Simulation summary

hexagonal Ga1 Mg1 Y1 [P6_3/mmc] | r²SCAN | colour CIELAB (L*) 80 | colour CIELAB (a*) 0.00 | colour CIELAB (b*) -3 | colour CIELAB (C*) 3
MgCu2Ga [P63/mmc] | r²SCAN | width of hyperbolic range 0.11 eV | mean interband ε2 from 800 to 2500 nm 14
triclinic C24H38N2O4 [P-1] | r²SCAN+rVV10 | volume 8 Å³ per atom
orthorhombic As2 Ir1 La1 [Cmcm] | r²SCAN | mean Bader charge (La) 1.63 e | mean Bader charge (Ir) -0.77 e | mean Bader charge (As) -0.43 e
monoclinic Fe2 Li1 N3 Sr2 [C2/c] | r²SCAN | bulk over shear modulus 1.77 | longitudinal sound speed 5.48 km/s | transverse sound speed 3.11 km/s | mean sound speed 3.46 km/s | Debye temperature 415 K | minimum lattice thermal conductivity 1.1 W/(m K)
orthorhombic Cu1 Gd1 Pb1 Se3 [Cmcm] | r²SCAN+rVV10 | hole mass (along b) 1.0 m_e | hole mass (along a) 1.2 m_e | hole mass (along c) 3.6 m_e
Ca2Pd2AgIn5 [P4/mbm] | r²SCAN | unscreened plasma energy of free electrons 4.94 eV | least unscreened plasma energy over polarisations 4.53 eV | lowest plasmon 11.36 eV | plasmonic quality −ε1/ε2 at 633 nm 0.92 | sunlight absorbed by an opaque piece 26 % | daylight through a 10 nm film 30 %
monoclinic Ge5 Si2 Y4 [P2/m] | r²SCAN | interband ε2 (0.5 eV) 82 | interband ε2 (0.75 eV) 61 | interband ε2 (1 eV) 43 | interband ε2 (1.25 eV) 34 | interband ε2 (1.5 eV) 33 | interband ε2 (2 eV) 23